Simulation summary

Calculations on an O vacancy with added H (charge +3; 2.7 Å into the amorphous Al2O3 from the interface at the Ga face (0001) of GaN; nearest its centre are H at 0.0 Å, O at 1.0 Å and Al at 2.3 Å) in a stack of Al$_{2}$O$_{3}$-on-GaN heterostructure with (0001) substrate orientation with PBEsol on HSE06 geometries (remark: atoms' shifts narrowly missed their lab check; one small model of the interface; the glass has partly ordered; includes a wider rearrangement of the stack; atoms move off their sites; the passivant doesn't stay bonded at the defect) yield an initial-state O 1s binding-energy shift caused by the defect (one atom 1.0 Å from the defect's centre) of 3.34 eV, an initial-state Al 2p binding-energy shift caused by the defect (one atom 2.3 Å from the defect's centre) of 2.01 eV, an initial-state Al 2p binding-energy shift caused by the defect (one atom 2.4 Å from the defect's centre) of 1.91 eV, an initial-state O 1s binding-energy shift caused by the defect (one atom 2.4 Å from the defect's centre) of 1.43 eV, an initial-state O 1s binding-energy shift caused by the defect (one atom 2.6 Å from the defect's centre) of 1.00 eV and an initial-state O 1s binding-energy shift caused by the defect (one atom 2.7 Å from the defect's centre, the lower in value of 2 sorts there) of 0.90 eV.

Calculations on the band of the Al-O stretch of OH bonded to two Al (mixed with the rock of CH3 bonded to Si; antisymmetric Si-C stretch of CH3 bonded to Si; one mode per cell) at the reacting site before the step O-SiMe3* + ZnEt2 → O-ZnEt* + SiMe3Et (earlier: SiMe3(NMe2) binds at O-H and loses NMe2 as HNMe2) on hydroxylated α-Al2O3(0001), with 15.3 bridging OH per nm² (1.4 nm² cell) with DFT (PBEsol) yield a mean length of the stretching bonds of 1.823 Å.

With ωB97X-D3(BJ), we obtain for the activated complex through which SnHCl$_{3}$ and SiH$_{4}$ exchange ligands in the gas phase to form SnH$_{2}$Cl$_{2}$ and SiH$_{3}$Cl (on the singlet potential energy surface) a Si-Cl distance (forming bond) of 2.44 Å and a Si-Cl Mayer bond order (forming bond) of 0.56.

Calculations on a C atom (in C2H6In; bonded to 3 H and In; C-In 2.16 Å) of the adsorbed product of the step InMe3 → InMe2* + Me* on clean InP(110) (adsorbed at a surface density of 0.68 × 10¹⁴ per cm²) with PBEsol ΔSCF on r2SCAN+rVV10 geometries (remark: not checked against measurements; the product may have lower forms) yield a core-level C 1s binding-energy shift (relative to C bonded to 3 H and In in gaseous InMe3) of -0.74 eV.

With harmonic transition-state theory on rev-vdW-DF2, we obtain for the reaction H2O2* → 2 OH* on Ir(111) precovered with 1.9 hfac per nm² (1.61 nm² cell, hfac: hexafluoroacetylacetonate) (remark: this method missed its lab check on clean surfaces' barriers; the saddle has no imaginary mode on a rigid slab; any barrier to entering the layer is left out; the saddle is mainly another motion than the bond's breaking) a log10 of the reaction probability per collision from the gas (300 °C, if the layer doesn't block it) of 0.0.

Calculations on Ru(EtCp)2 adsorbed on Al-terminated RuAl(100) precovered with 13.6 H per nm² (surface cell area 1.61 nm²) with RPBE//rev-vdW-DF2 (remark: the same calculation in rev-vdW-DF2 missed its lab check on clean surfaces; it binds differently on the clean surface) yield a change in adsorption energy from the clean surface (positive if weaker) of -0.27 eV.

With RPBE//rev-vdW-DF2, we obtain for loss of one H atom from adsorbed SiHBr$_{3}$ to the surface, forming SiBr$_{3}$* and H*, on Si-terminated Mo$_{5}$Si$_{3}$(110) (remark: not checked against measurements) a reaction energy (each species adsorbed separately) of -0.57 eV.

With r2SCAN meta-GGA, we obtain for Sr+Si co-substituted rocksalt AlN (cation-site fractions: 4.17% Sr, 4.17% Si) (zero stress, one Al$_{44}$Sr$_{2}$Si$_{2}$N$_{48}$ special quasirandom structure (SQS)) (remark: not checked against measurements) a lattice constant a of 4.099 Å.

With PBEsol on HSE06 geometries, we obtain for the $\mathrm{Mn_{Zr}}$ defect in monoclinic ZrO$_{2}$ (P2$_{1}$/c) (charge +1, spin 2, about C1 symmetry, nucleus: O with 1 Mn at 1.89 Å and 3 Zr at 2.19 to 2.32 Å, 1.89 Å from the atom with the most spin) an isotropic ¹⁷O hyperfine coupling a of 1.08 MHz, an axial ¹⁷O hyperfine coupling b (A∥ = a + 2b) of 2.11 MHz, a quadrupole coupling eQVzz/h of ¹⁷O of -3.69 MHz and a net spin on the atom (in its Voronoi cell) of 0.025 electrons.

Calculations on the reaction Ru(dmpd)2(g) + CH3OH(g) → Ru(s) + 2 Hdmpd(g) + HCHO(g) (Hdmpd: 2,4-dimethyl-1,3-pentadiene, dmpd: 2,4-dimethylpentadienyl) with ωB97M(2) with measured sublimation enthalpies (remark: the same calculation in ωB97M-V missed its lab check) yield a reaction enthalpy at 298 K of 0.38 eV.

Calculations on the elementary step SiBrI$_{3}$* → SiI$_{3}$* + Br* on the Si-terminated ZrSi$_{2}$(021) surface, axes c < a < b with r2SCAN+rVV10//rev-vdW-DF2 (remark: the same calculation in rev-vdW-DF2 missed its lab check; an adsorbed state has a lower form, perhaps behind a barrier; the surface itself rearranges; only an estimate, as no saddle converged) yield an activation barrier from the adsorbed reactant of 0.15 eV.

Calculations on F on O's site next to N on O's site in rutile GeO2 (P42/mnm) (charge +1, spin 1/2, about C2v symmetry, nucleus: O with 3 Ge at 1.89 to 1.90 Å, 2.65 Å from the atom with the most spin, mean of 4 alike) with HSE06 hybrid DFT yield a net p spin on the atom (in its PAW sphere) of 0.016 electrons.

Calculations on the etch step (*N)SiF3 + HF(g) + H2O(g) → *NH + H2O(g) + SiF4(g) (HF breaking the last Si-N back bond, with H2O as the proton's relay; once the site has reacted with 2 HF; the site also has a dative bond) on β-Si$_{3}$N$_{4}$(0001) with surface densities of 6.0 NH$_{2}$/nm² and 6.0 NH/nm² (1.50 nm² surface cell) with transition-state theory on ωB97M-V//r2SCAN+rVV10 (remark: r2SCAN+rVV10 missed its lab check on barriers; the reference surface relaxed to a lower form) yield a log10 of the rate constant of crossing the barrier in s⁻¹ (from the adsorbed state, 25 °C) of -10.2, a log10 of the rate constant of crossing the barrier in s⁻¹ (from the adsorbed state, 250 °C) of -0.3 and a log10 of the rate constant of crossing the barrier in s⁻¹ (from the adsorbed state, 600 °C) of 4.9.

Calculations on the $\mathrm{Te_{As}}$-$\mathrm{Cu_{Ga}}$ complex in GaAs (charge -1, atom: As with 1 Cu at 2.34 Å and 3 Ga at 2.42 Å, 2.3 Å from the defect) with r2SCAN ΔSCF (remark: such values missed their lab check; one k-point can split like atoms by about 0.3 eV) yield a core-level As 3d binding-energy shift (relative to the perfect crystal) of -0.69 eV, an initial-state part of the As 3d shift (relative to the perfect crystal) of -0.71 eV and a final-state (screening) part of the As 3d shift (relative to the perfect crystal) of 0.02 eV.

Calculations on the reaction ScCp2Cl* → ScCpCl* + (Cp)* on Al/Sc-terminated Al3Sc(111) precovered with 6.9 CH3 per nm² (surface cell area 2.03 nm²) with rev-vdW-DF2 (remark: the barrier may be far too high, as the path may not begin at the reactant's lowest pose; DFT didn't follow the whole path) yield a Sc-C distance in the transition state (breaking bond) of 2.52 Å, a magnitude of the transition state's imaginary frequency (rigid slab) of 58 cm-1, a net Bader charge on the adsorbate in the transition state of -0.31 e and a zero-point correction to the forward barrier of -0.03 eV.

With HSE06 hybrid DFT, we obtain for an O vacancy with added NH near the interface of amorphous SiO$_{2}$ on β-Ga$_{2}$O$_{3}$($\bar{2}$01) (1.0 Å deep, β-Ga$_{2}$O$_{3}$ side of interface 1) (remark: one site in one model; shallow levels aren't counted; the passivant doesn't stay bonded at the defect; includes a wider rearrangement of the stack; a more oxidized form may be more stable; a charge that is stable in HSE06 wasn't tried in r2SCAN) a stable charge with the Fermi level at the VBM of β-Ga2O3 of 6 e and a stable charge with the Fermi level at the CBM of β-Ga2O3 of 0.00 e.

Calculations on the gas-phase oxidative addition RuH2(PF3)3 + HI → RuH3I(PF3)3 with ωB97M-V//ωB97X-D3(BJ) (remark: this method missed its lab check on transition metals' reaction enthalpies; a species has a lower, rearranged form) yield a reaction enthalpy at 298 K of -95.3 kJ/mol, a Gibbs energy of reaction at 100 °C and 1 bar of -31.5 kJ/mol, a Gibbs energy of reaction at 200 °C and 1 bar of -13.8 kJ/mol, a Gibbs energy of reaction at 300 °C and 1 bar of 4.0 kJ/mol and a Gibbs energy of reaction at 400 °C and 1 bar of 21.7 kJ/mol.

Calculations on a (001) superlattice of rock-salt MgO and ZnO (2 and 1 cation planes in turn, stress-free, space group I4/mmm) with HSE06 on r2SCAN+rVV10 geometries (remark: not checked against measurements) yield a computed band gap of 4.37 eV.

Calculations on an ordered monolayer of the carboxylic acid C5H10O2 (R-COOH → RCOO* + H*, R = butyl, H* on a surface anion) on clean GaN(10$\bar{1}$0) surface (2.43 molecules/nm², 2 per cell) with optB88-vdW on rev-vdW-DF2 geometries (remark: this kind of calculation missed its lab check; such changes were mostly too negative) yield a change in work function on coating (the step in the vacuum level, with no band bending) of -1.36 eV.

With r2SCAN ΔSCF, we obtain for the nearest metal to an H on metal at an O vacancy holding one H (charge -1; with two electrons trapped on metals) in amorphous In-Ga-Zn oxide (In:Ga:Zn = 2:3:1) (remark: not checked against measurements; a learned potential made the glass; without the cell's charged background, about 0.2 eV higher per unit of positive charge; some sites may ionize in a larger cell; some sites include a lasting rearrangement of the glass; most sites are probably less stable than at charge +1) a core-level Zn 2p binding-energy shift (relative to its element's mean in the defect-free film, mean over 4 sites where that is Zn) of -0.03 eV, a core-level Zn 2p binding-energy shift (relative to its element's mean in the defect-free film, lowest of 4 sites where that is Zn) of -0.47 eV and a core-level Zn 2p binding-energy shift (relative to its element's mean in the defect-free film, highest of 4 sites where that is Zn) of 0.31 eV.

With r2SCAN meta-GGA, we obtain for a CuInP2S6-type monolayer of CuBiP2S6 (in a form with the mobile ion in the middle plane, moved towards the other metal, on the polar form's lattice) (remark: not checked against measurements) an energy relative to the polar form of 209.54 meV per 10-atom cell.

With DFT-LDA, we obtain for S-doped wurtzite Zn$_{0.67}$Mg$_{0.33}$O (2.08% anion substitution) (zero stress, one Zn$_{32}$Mg$_{16}$O$_{47}$S SQS supercell, best unconstrained minimum-energy path found for switching 48 f.u.) (remark: not checked against measurements; its saddle is one of uniform reversal) a switching barrier of 67.0 meV per formula unit.

With binary-encounter-Bethe (BEB) theory on G0W0 levels//ωB97X-D3(BJ), we obtain for gaseous InMe2(SiMe3) (name: dimethyl(trimethylsilyl)indium) (remark: not checked against measurements) an electron-impact ionization rate coefficient (Maxwellian electrons, kT = 2 eV) of 9.2e-16 m³/s, an electron-impact ionization rate coefficient (Maxwellian electrons, kT = 3 eV) of 6.5e-15 m³/s, an electron-impact ionization rate coefficient (Maxwellian electrons, kT = 5 eV) of 3.8e-14 m³/s and an electron-impact ionization rate coefficient (Maxwellian electrons, kT = 10 eV) of 1.9e-13 m³/s.

With r2SCAN meta-GGA, we obtain for the metal atom (of those within 4 Å) whose 1s level changes most at an O vacancy (charge +2) in a-In–Ga–Zn–O with cation ratio In:Ga:Zn = 4:1:1 (remark: such values missed their lab check; a learned potential made the glass; some sites include a lasting rearrangement of the glass) a size of the quadrupole coupling C_Q of ⁶⁷Zn (mean over 7 sites where that is Zn) of 32.5 MHz, a size of the quadrupole coupling C_Q of ⁶⁷Zn (lowest of 7 sites where that is Zn) of 17.2 MHz, a size of the quadrupole coupling C_Q of ⁶⁷Zn (highest of 7 sites where that is Zn) of 52.3 MHz and a scatter (1σ) of the size of the quadrupole coupling C_Q of ⁶⁷Zn (over 7 sites where that is Zn) of 14.0 MHz.